First-principles data

crystal & symmetry & system & functional & Be magnetic moment at the saddle point [Bohr magnetons] & relaxation volume ΔV$_{rel}$ at the transition state [Å3] & nearest beryllium-aluminum distance at the transition state [angstrom] & nearest beryllium-vanadium distance at the transition state [angstrom] \\
\hline
V$_2$AlC & P6$_3$/mmc & Be$_\text{i}$ migration & r2SCAN & 0 & 9.1 & 2.08 & 2.38 \\